Computed values

Within RPBE//rev-vdW-DF2, the reaction SiF2I* → SiFI* + F* on Si-terminated ZrSi2(021) (axes c < a < b) (remark: not checked against measurements) is found to have a surface reaction energy ΔE, each adsorbate in its own cell of -0.17 eV.
the gas-phase protolysis Ir(MeCp)(chd) + HCOOH → Ir(HCOO)(chd) + MeCpH (MeCpH: 1-methylcyclopentadiene, chd: 1,3-cyclohexadiene) was studied in PBE0-D3(BJ)//ωB97X-D3(BJ) (remark: the same calculation in ωB97M-V missed its lab check on transition metals' reaction enthalpies), where its enthalpy of reaction at 298 K equals 126.7 kJ/mol.
A C atom (in C12H33HfN4; bonded to 3 H and C; C-C 1.53 Å; one of 3 alike) of reacted Hf(NEtMe)4 (turned into C12H33HfN4 (with H from the slab, on O)) on a-SiO<sub>2</sub> functionalized with OH at 4.1 groups/nm² (coverage 0.69 per nm²) was studied in HSE06 ΔSCF on r2SCAN+rVV10 geometries (remark: not checked against measurements; one small patch, and a learned potential made the glass; the surface is metastable, as it has a lower form; other products may be lower), where its C 1s core-level shift vs. C bound to 3 H and another C in gas-phase TEMAH equals -0.60 eV.
The band of the bend of OH bonded to Mo and Zn (the higher in wavenumber of 2 such; one mode per cell) at the reacting site after the step O-H* + MoO2Cl2 → O-MoO2Cl* + HCl on hydroxylated wz-ZnO(0001) with 5.6 OH per nm² in bridging positions (1.1 nm² cell) was studied in PBEsol (remark: such values missed their lab check in r2SCAN+rVV10; the slab has an unscreened polarization field; the product may have lower forms), where its harmonic frequency equals 874 1/cm.
A C atom (bonded to 3 H and C; one of 3 alike) of intact adsorbed GaEt3 on hydroxylated α-Al<sub>2</sub>O<sub>3</sub>(0001) (15.3 bridging OH/nm²) (coverage 0.73 per nm²) was studied in PBEsol ΔSCF on r2SCAN+rVV10 geometries (remark: its lab check passed, but had no case like this), where its C 1s binding energy (referenced to the vacuum level of the adsorbate-free surface, calibrated to one measured line) equals 288.86 eV.
Within r2SCAN molecular dynamics, one impact of a neutral 42 eV Ar atom on graphite(0001) (incident along the normal, aimed at a point 0.1 Å from the middle of the widest gap between the top atoms, on a line that passes 1.32 Å from C at the top and 1.36 Å from C at the top, slab at 0 K, depths below the host's highest atom, negative above it) (remark: the total energy wasn't well conserved; one trajectory, not a mean) is found to have an instantaneous projectile kinetic energy (t = 0.9 fs) of 42.01 eV, an instantaneous projectile kinetic energy (t = 5.5 fs) of 41.53 eV, an instantaneous projectile kinetic energy (t = 10.1 fs) of 38.08 eV, an instantaneous projectile kinetic energy (t = 15.2 fs) of 24.93 eV, an instantaneous projectile kinetic energy (t = 17.7 fs) of 16.68 eV and an instantaneous projectile kinetic energy (t = 24.9 fs) of 2.71 eV.
The H<sub>i</sub> defect in 3C-SiC (3C polytype, charge +1, Cs symmetry, local vibrational mode: the 2nd highest of 2, a bend or wag of H across its bond to C) was studied in RPBE at r2SCAN's lattice, where its harmonic vibrational frequency equals 923 1/cm.
Within r2SCAN-D4//ωB97X-D3(BJ), the gas-phase dissociative ionization e⁻ + SrH2 → SrH⁺ + H + 2 e⁻ (remark: not checked against measurements) is found to have an E<sub>th</sub> (thermochemical, 0 K) of 7.58 eV.
the gas-phase reaction In(NEtMe)3 → InH(NEtMe)2 + MeN=CHMe was studied in ωB97M-V//PBE0-D3(BJ) (remark: not checked against measurements), where its one-step enthalpy of the transition state relative to the reactants at 298 K equals 137.7 kJ/mol, its activation Gibbs energy ΔG‡ at 298 K and 1 bar for a single step equals 140 kJ/mol, its activation Gibbs energy ΔG‡ at 500 K and 1 bar for a single step equals 142 kJ/mol and its activation Gibbs energy ΔG‡ at 700 K and 1 bar for a single step equals 143 kJ/mol.
A surface Mo atom (bonded to H and 10 Mo; level with the adsorbate-free surface's top heavy atom; one of 2 alike) beside the adsorbed product of the step EtSH → SEt* + H* (EtSH dissociates at a bond to H) on adsorbate-free Mo(110) (coverage 0.89 per nm²) was studied in r2SCAN on r2SCAN+rVV10 geometries (remark: the product may have lower forms), where its Bader atomic charge q(Mo) in the electronic ground state equals 0.07 e and its QTAIM charge of Mo in the presence of the core hole, including the hole's charge equals -0.36 e.
the decomposition of adsorbed Al(N(CH<sub>3</sub>)<sub>2</sub>)(C<sub>2</sub>H<sub>5</sub>) to adsorbed Al(C<sub>2</sub>H<sub>5</sub>) and N(CH<sub>3</sub>)<sub>2</sub> on aluminum-terminated Al<sub>3</sub>Ti(110) was studied in rev-vdW-DF2 (remark: this method missed its lab check), where its activation energy from the adsorbed reactant equals 0.78 eV.
Within r2SCAN-D4//PBE0-D3(BJ), the gas-phase reaction BH2(NiPr2) → BH3 + iPrN=CMe2 (remark: not checked against measurements; the saddle lies below the separated products) is found to have a one-step enthalpy of the transition state relative to the reactants at 298 K of 172.4 kJ/mol.
acid hydrolysis of the Si–C bond in the low-k organosilicate cluster model Si(CH<sub>3</sub>)<sub>2</sub>(OH)-CH<sub>3</sub> by aqueous H<sub>3</sub>O⁺ (3 further explicit waters, etchant at 1 mol/L, dissociative path) was studied in PBE0-D3(BJ)/SMD//B3LYP-D4 (remark: this method missed its lab check; in ωB97M-V/SMD it lies below a neighboring minimum, so is no barrier from that side; probably too high, as the hydronium must stay beside the bond), where its TS2 free energy referenced to the free reactants (H-transfer step, T = 25 °C) equals 110.4 kJ/mol.
an MFM capacitor at 0 V (ferroelectric: Pca21 Hf<sub>0.5</sub>Zr<sub>0.5</sub>O<sub>2</sub> (001), both electrodes: Si-terminated WSi<sub>2</sub> (001)) (8 cation planes thick, ordered alloy, tetragonal WSi2 strained to fit the film, abrupt single-domain model, polarization counted from cubic fluorite) was studied in PBEsol with a finer k-mesh on r2SCAN+rVV10 geometries (remark: the same calculation in HSE06 missed its lab check), where its φ<sub>Bn</sub> at the interface where P points from the electrode into the film equals 1.27 eV, its electron Schottky barrier height with polarization pointing toward the interface equals 1.76 eV, its Φ<sub>p</sub> (P pointing away from the interface) equals 2.79 eV and its p-type Schottky barrier with polarisation pointing towards the interface equals 2.30 eV.
the Hf(NH<sub>2</sub>)Cl<sub>3</sub>*-to-Hf(HCl)(NH)Cl<sub>2</sub>* step over the Hf/N-terminated HfN(100) facet was studied in rev-vdW-DF2 (remark: this method missed its lab check; the program warned about an electronic state), where its activation energy from the adsorbed reactant equals 3.02 eV.
Within r2SCAN+rVV10//rev-vdW-DF2, adsorbed C<sub>2</sub>H<sub>4</sub> on Ru(10-11) (remark: the same calculation in rev-vdW-DF2 missed its lab check) is found to have an E<sub>ad</sub> (negative = bound) of -1.90 eV and a formation energy referenced to gas-phase CH<sub>4</sub> and H<sub>2</sub> of 0.71 eV.